Simulation summary

formula & space group & method & remark & result \\
\hline
ZrNpPbO6 & No. 163 & r²SCAN & - & electron DOS effective mass 12 m_e; effective density of states in the conduction band at 300 K 1e+21 per cm³; energy separation to the next conduction band of the same spin 0.00 eV; energy of the opposite-spin conduction band minimum above the CBM 0.12 eV; hole effective mass m_p* 3.0 m_e; hole DOS mass m_dh 1.7 m_e \\
Ru2Bi5O12 & No. 12 & r²SCAN & - & average net Bader charge per Bi atom 2.00 e; average net Bader charge per Ru atom 1.91 e; average net Bader charge per O atom -1.15 e \\
CdPb2O2IBr & No. 8 & r2SCAN+rVV10 & - & in-plane electron effective mass 0.35 m_e; electron DOS effective mass 0.81 m_e; effective density of states in the conduction band at 300 K 1.8e+19 per cm³; E_CB2 − E_CB1 0.61 eV; hole effective mass m_p* 1.3 m_e; effective mass of holes within the layers 1.2 m_e \\
ZnIr3La2Ge4 & No. 115 & r²SCAN & - & bare intraband plasma frequency ħω_p 3.83 eV; lowest principal unscreened plasma frequency 2.05 eV; position of the lowest plasmon resonance 15.73 eV; plasmonic figure of merit −ε′/ε″ at 633 nm 0.19; absorptance averaged over the solar spectrum in the opaque limit 43 %; visible transmittance T_vis at a film thickness of 10 nm 36 % \\
double perovskite NbLuCa2O6 & - & r²SCAN & - & electron DOS effective mass 1.2 m_e; effective density of states in the conduction band at 300 K 3.3e+19 per cm³; E_CB2 − E_CB1 0.06 eV; hole effective mass m_p* 2.5 m_e; hole DOS mass m_dh 4.4 m_e; effective density of states for holes at T = 300 K 2.3e+20 per cm³ \\
Pt2BaGe2 & No. 15 & r²SCAN & - & imaginary part of the interband dielectric function at 0.5 eV 29; imaginary part of the interband dielectric function at 0.75 eV 26; imaginary part of the interband dielectric function at 1 eV 29; imaginary part of the interband dielectric function at 1.25 eV 26; imaginary part of the interband dielectric function at 1.5 eV 19; imaginary part of the interband dielectric function at 2 eV 14 \\
Ti2GaAl5 & Pbam & r²SCAN & - & wavelength at the reflectance minimum 650 nm; reflectivity at the bottom of the spectral dip 43 % \\
BiMn(BO3)2 & P-1 & r2SCAN+U & - & size of the Mn NMR quadrupolar coupling C_Q 41.1 MHz; highest ν_NQR(Mn) 12.3 MHz; principal component of the electric field gradient at the boron site 3.13 ×10²¹ V/m²; EFG asymmetry parameter η at the B site 0.20; size of the B NMR quadrupolar coupling C_Q 3.07 MHz; highest ν_NQR(B) 1.54 MHz \\
UBa3N4 & No. 42 & r²SCAN & - & energy above the ground-state hull 0.0 meV atom⁻¹; E_coh 4.94 eV per atom; ρ 7.03 g cm⁻³; SOC-corrected formation energy -1.121 eV per atom \\
BiZr6Sb & No. 200 & r²SCAN & - & wavelength at the reflectance minimum 410 nm; reflectivity at the bottom of the spectral dip 42 % \\
Ag3Pd3Te8 & R-3m & r2SCAN+rVV10 & - & maximum ρλ over the transport axes 23.0 ×10⁻¹⁶ Ω m² \\
AuAsF6 & No. 15 & r²SCAN & - & principal component of the electric field gradient at the arsenic site 11.4 ×10²¹ V/m²; EFG asymmetry parameter η at the As site 0.10; size of the As NMR quadrupolar coupling C_Q 85.9 MHz; highest ν_NQR(As) 43.0 MHz \\
SnCo3B & No. 221 & r²SCAN & - & mean Co Bader volume 11.2 Å^3; mean Sn Bader volume 16.4 Å^3; mean B Bader volume 7.3 Å^3 \\
TaTiCaNaO6 & No. 7 & r²SCAN & - & Ti–O nearest-neighbor distance 1.91 Å; Ta–O nearest-neighbor distance 1.94 Å; Na–O nearest-neighbor distance 2.33 Å; Ca–O nearest-neighbor distance 2.36 Å \\
Ta2NbAu & Cmmm & r²SCAN & - & Fermi-level density of states g(E_F) in the presence of SOC 0.72 per eV per atom \\
SnCuCe & No. 186 & r²SCAN & - & abs(m_spin) on Ce (SOC) 1.00 μ_B \\
BaCo4Sb2O12 & I4/m & HSE06 & - & theoretical VBM–CBM gap 3.73 eV \\
ZnB2C8N8 & No. 164 & r2SCAN+rVV10 shifted to the HSE06 gap & - & ordinary index n_o at 589 nm (E ⊥ c) 1.63; refractive index at 589 nm for light polarized along c 1.65 \\
AgCuZr4 & No. 123 & r²SCAN & - & 4d-projected local density of states at the Fermi level per eV per zirconium atom 0.58; 3d-projected local density of states at the Fermi level per eV per copper atom 0.10; 4d-projected local density of states at the Fermi level per eV per silver atom 0.031 \\
La10Si8O3 & No. 191 & r²SCAN & metallic, and in good metals electrons carry most of the heat & B/G 1.67; longitudinal acoustic velocity 5.18 km/s; shear wave velocity 2.99 km/s; mean acoustic wave velocity 3.32 km/s; Debye temperature θ_D 346 K; κ_L,min 0.76 W m-1 K-1 \\
In5Sc4Ca & No. 123 & r²SCAN & - & rigidity modulus 24.2 GPa; E-modulus 64.3 GPa; Poisson ratio (ν) 0.33; ρ 5.63 g cm⁻³; hydrostatic bulk modulus 61.6 GPa; A^U 8.5 \\
RhRaF5 & No. 71 & r2SCAN shifted to the HSE06 gap & - & theoretical onset–gap separation (E_onset − E_gap) 0.29 eV; direct absorption edge (α = 10 μm⁻¹) 6.98 eV; direct optical absorption coefficient α at λ = 589 nm 0.00 per μm; ideal solar conversion efficiency of a 0.5 micron thick PV cell without phonon-assisted absorption 8.0 % \\
EuFr2P2O7 & No. 15 & r²SCAN & - & Eu magnetic moment 6.77 μ_B \\
SmAlGe & I41md & r²SCAN & - & size of the Ge NMR quadrupolar coupling C_Q 8.80 MHz; highest ν_NQR(Ge) 1.45 MHz \\